## cubic Y2O3 in Ia-3, Ca on Y's site next to Hf on Y's site, charge -1, spin 1/2, on the Y site with 6 O at a mean 2.28 Å and the Y site with 6 O at a mean 2.28 Å, about C1 symmetry, nucleus: Ca with 6 O at 2.35 to 2.46 Å, part of the defect, 5.4 Å from the atom with the most spin
PBEsol on HSE06 geometries results
⁴³Ca quadrupolar coupling constant C_Q: -4.00 MHz
net unpaired spin inside the atomic Voronoi polyhedron: 0.001 electrons

## wurtzite AlN in P63mc, Ca on Al's site next to Ti on Al's site, charge -1, spin 1/2, about Cs symmetry, nucleus: Ca with 5 N at 2.18 to 2.93 Å, part of the defect, 3.11 Å from the atom with the most spin
DD-PBE0 on HSE06 geometries results
⁴³Ca quadrupolar coupling constant C_Q: -2.06 MHz
net unpaired spin inside the atomic Voronoi polyhedron: 0.003 electrons

## baddeleyite-type hafnium dioxide, Ca dopant on a Hf site paired with an O vacancy, charge -1, spin 1/2, on the O site with 3 Hf at a mean 2.08 Å, about C1 symmetry, nucleus: Ca with 6 O at 2.18 to 2.35 Å, part of the defect, 4.01 Å from the atom with the most spin
r²SCAN on HSE06 geometries results
⁴³Ca quadrupolar coupling constant C_Q: -4.88 MHz
net unpaired spin inside the atomic Voronoi polyhedron: 0.121 electrons

## sapphire (aluminium oxide), Ca dopant on an Al site paired with a N dopant on an O site, charge +1, spin 1/2, about C1 symmetry, nucleus: Ca with 5 O at 2.09 to 2.50 Å and 1 N at 2.40 Å, part of the defect, 2.4 Å from the atom with the most spin
DFT-HSE06 results
remark: this charge is never the stable one
⁴³Ca quadrupolar coupling constant C_Q: -5.96 MHz
η: 0.36
net unpaired spin inside the atomic Voronoi polyhedron: -0.001 electrons
s-orbital spin population in the atom's PAW sphere: -0.001 electrons
d-orbital spin population in the atom's PAW sphere: -0.001 electrons

## monoclinic gallia, Be dopant on a Ga site paired with a Ca dopant on a Ga site, charge -1, spin 1/2, on the Ga site with 4 O at a mean 1.84 Å and the Ga site with 6 O at a mean 2.00 Å, about C1 symmetry, nucleus: Ca with 6 O at 2.15 to 2.35 Å, part of the defect, 2.33 Å from the atom with the most spin
r²SCAN on HSE06 geometries results
⁴³Ca quadrupolar coupling constant C_Q: -3.89 MHz
net unpaired spin inside the atomic Voronoi polyhedron: -0.001 electrons

## gallium(III) nitride (GaN), Ca dopant on a Ga site paired with an In dopant on a Ga site, charge +1, spin 1, about Cs symmetry, nucleus: Ca with 5 N at 2.19 to 2.90 Å, part of the defect, 2.26 Å from the atom with the most spin
DFT-HSE06 results
⁴³Ca quadrupolar coupling constant C_Q: 3.77 MHz
η: 0.89
net unpaired spin inside the atomic Voronoi polyhedron: 0.086 electrons
s-orbital spin population in the atom's PAW sphere: 0.011 electrons
integrated p spin density inside the atomic PAW sphere: 0.020 electrons
d-orbital spin population in the atom's PAW sphere: 0.059 electrons